compound; system; theory; remark; result
bare Mo(110); inhibitor layer of hexafluoroacetylacetone (enol) (bound by Hhfac → C5HO2F6* + ½ H2), 1.54 nm² cell; RPBE//r2SCAN+rVV10; r2SCAN+rVV10 missed its lab check on layers' densities and losses; maximum coverage before sites run out or added molecules gain over 2.0 eV less than the first 2.0 molecules per nm²
α-cristobalite SiO₂(101) surface with 4.9 Cl atoms per nm²; inhibitor layer of aniline (bound by aniline + Cl* → C6H6N* + HCl), A = 1.63 nm² per cell; ωB97M-V//r2SCAN+rVV10; "r2SCAN+rVV10 missed its lab check on layers' densities and losses; this layer may not form"; maximum coverage before sites run out or added molecules gain over 0.5 eV less than the first 4.9 molecules per nm²
clean Ru(0001); inhibitor layer of C6H6 (bound by C6H6 → C6H6*), A = 1.57 nm² per cell; rev-vdW-DF2//r2SCAN+rVV10; r2SCAN+rVV10 missed its lab check on layers' densities and losses; maximum coverage before sites run out or added molecules gain over 1.2 eV less than the first 2.5 molecules per nm²
amorphous Al₂O₃ film surface with an areal OH density of 7.2/nm²; inhibitor layer of 1,2-ethanedithiol (bound by ethanedithiol + OH* → C2H5S2* + H2O), A = 1.11 nm² per cell; optB88-vdW//r2SCAN+rVV10; "r2SCAN+rVV10 missed its lab check on layers' densities and losses; one patch of a glass that a learned potential made; the full layer is unfavourable at 200 °C and 100 Pa; the slab has a lower form"; maximum coverage before sites run out or added molecules gain over 0.5 eV less than the first 2.7 molecules per nm²
bare TiN(100) slab; inhibitor layer of butanal (bound by butanal → C4H7O* + ½ H2), A = 1.78 nm² per cell; RPBE//r2SCAN+rVV10; r2SCAN+rVV10 missed its lab check on layers' densities and losses; maximum coverage before sites run out or added molecules gain over 0.7 eV less than the first 5.0 molecules per nm²
amorphous HfO₂ film surface with an areal OH density of 6.7/nm²; inhibitor layer of 3-hexyne (bound by hexyne + H* → C6H11*), A = 1.19 nm² per cell; rev-vdW-DF2//r2SCAN+rVV10; "r2SCAN+rVV10 missed its lab check on layers' densities and losses; one patch of a glass that a learned potential made; this layer may not form"; maximum coverage before sites run out or added molecules gain over 0.5 eV less than the first 2.5 molecules per nm²
clean Cu(111); inhibitor layer of benzotriazole (bound by benzotriazole → C6H4N3* + ½ H2), A = 1.48 nm² per cell; r2SCAN+rVV10; this method missed its lab check on layers' densities and losses; maximum coverage before sites run out or added molecules gain over 0.7 eV less than the first 4.7 molecules per nm²
clean W(110); inhibitor layer of 1-hexene (bound by BuCHCH2 → C6H11* + ½ H2), A = 1.48 nm² per cell; RPBE//r2SCAN+rVV10; r2SCAN+rVV10 missed its lab check on layers' densities and losses; maximum coverage before sites run out or added molecules gain over 1.9 eV less than the first 3.4 molecules per nm²